Calculated properties

[rSCAN] orthorhombic Al2In2PSb3 (Cmm2): electron effective mass = 0.17 electron masses
[mBEEF] trigonal tantalum niobium carbide Ta5NbC3 (P3m1), substitutional tungsten impurity at the tantalum site (site 4 of 5), 1 of 20 replaced (remark: doubtful: it includes the strain energy of another functional's geometry): substitution energy = 0.87 eV